Simulation summary

TiVNi2Si2Ge2 (Fmmm) by N12 -> DOS within ~0.4 eV of E_F 0.633 states/eV per atom